First-principles data

HSE06 run on Ti7Ni6 [R-3m], (10-11) surface, 8.2 Å film finished: work function = 3.84 eV